First-principles data

Compound, Space group, Functional, G [GPa], E [GPa]
GaNbZn₂, P4/mmm, r2SCAN+rVV10, 92, 229